Relaxed structures from a DFT study of the reaction AlI3* → AlI2* + I* on Al-terminated Al3Ti(110) precovered with 8.6 CH3 per nm²

They can include metastable forms and reference structures, such as a clean host or a free molecule. Learned potentials proposed many of the starting structures, and made any amorphous part.

A slab (Al66C12H36Ti18), relaxed in rev-vdW-DF2 with the first 48 atoms held:
132
Lattice="10.842 0 0 -2.7105 12.9145 0 0 0 25" pbc="T T F"
Al 1.355 2.152 6
Al 4.066 2.152 6
Al 6.776 2.152 6
Al 9.487 2.152 6
Al -1.355 6.457 6
Al 1.355 6.457 6
Al 4.066 6.457 6
Al 6.776 6.457 6
Al -1.355 10.762 6
Al 1.355 10.762 6
Al 4.066 10.762 6
Al 6.776 10.762 6
Al 0 0 7.355
Ti 2.711 0 7.355
Al 5.421 0 7.355
Ti 8.132 0 7.355
Ti 0 4.305 7.355
Al 2.71 4.305 7.355
Ti 5.421 4.305 7.355
Al 8.132 4.305 7.355
Al 0 8.61 7.355
Ti 2.711 8.61 7.355
Al 5.421 8.61 7.355
Ti 8.131 8.61 7.355
Al 1.355 2.152 8.71
Al 4.066 2.152 8.71
Al 6.776 2.152 8.71
Al 9.487 2.152 8.71
Al -1.355 6.457 8.71
Al 1.355 6.457 8.71
Al 4.066 6.457 8.71
Al 6.776 6.457 8.71
Al -1.355 10.762 8.71
Al 1.355 10.762 8.71
Al 4.066 10.762 8.71
Al 6.776 10.762 8.71
Ti 0 0 10.066
Al 2.711 0 10.066
Ti 5.421 0 10.066
Al 8.132 0 10.066
Al 0 4.305 10.066
Ti 2.71 4.305 10.066
Al 5.421 4.305 10.066
Ti 8.132 4.305 10.066
Ti 0 8.61 10.066
Al 2.711 8.61 10.066
Ti 5.421 8.61 10.066
Al 8.131 8.61 10.066
Al 1.357 2.168 11.366
Al 4.047 2.159 11.435
Al 6.788 2.172 11.405
Al 1.34 6.464 11.414
Al 4.075 6.485 11.43
Al 6.789 6.469 11.353
Al 6.771 10.749 11.432
Al 1.313 10.789 11.358
Al 4.022 10.787 11.416
Al 9.528 2.119 11.459
Al 9.469 6.408 11.452
Al -1.356 10.723 11.462
Ti 5.455 4.319 12.697
Ti 2.659 8.644 12.697
Ti 5.375 12.904 12.691
Ti 0.065 4.244 12.799
Al 2.772 4.399 12.826
Ti 8.043 8.525 12.804
Al 5.328 8.71 12.848
Ti -0.001 12.879 12.827
Al 5.428 0.096 12.873
Al 8.194 4.2 12.907
Al -0.081 8.535 12.886
Al 8.125 12.837 12.894
Al 1.362 2.076 13.96
Al 6.773 6.302 13.958
Al 1.31 10.658 13.962
Al 1.388 6.59 14.149
Al 6.766 2.14 14.203
Al 4.061 2.26 14.214
Al -1.313 6.272 14.227
Al -1.459 10.535 14.233
Al 6.681 10.96 14.231
Al 9.426 1.834 14.276
Al 4.096 6.314 14.254
Al 3.994 10.659 14.251
H 0.288 4.382 14.994
H 7.688 8.678 14.978
H 2.968 0.04 15.05
C 6.97 7.852 15.24
C 1.046 3.595 15.259
C 1.018 12.159 15.285
H 1.971 4.115 15.529
H 6.019 8.331 15.499
H 1.95 12.669 15.551
C 6.879 2.804 16.111
C 1.3 7.092 16.105
C 9.751 1.575 16.244
C 3.779 2.296 16.222
H 0.629 3.132 16.163
C 9.217 5.908 16.192
H 7.399 7.413 16.152
C -1.103 10.099 16.175
C 3.66 10.511 16.24
C 6.791 11.148 16.235
H 0.615 11.683 16.189
H 7.831 3.32 16.279
H 6.067 3.519 16.299
C 4.343 6.252 16.254
H 0.369 7.632 16.31
H 2.139 7.763 16.333
H -0.106 9.656 16.319
H -0.134 1.067 16.443
H 8.247 5.419 16.371
H 2.804 1.879 16.517
H 5.309 5.792 16.514
H -1.841 9.355 16.51
H 2.676 10.07 16.458
H 7.681 11.723 16.517
H 8.947 0.926 16.618
H 3.836 3.33 16.595
H -0.844 5.226 16.56
H 5.913 11.707 16.578
H 4.556 1.714 16.735
H 3.55 5.644 16.715
H 4.303 7.251 16.715
H 4.422 9.857 16.691
H 3.715 11.489 16.746
H 6.802 1.983 16.842
H 9.722 2.508 16.823
H 1.351 6.225 16.779
H 9.261 6.818 16.809
H 6.817 10.186 16.763
H -1.189 10.97 16.841
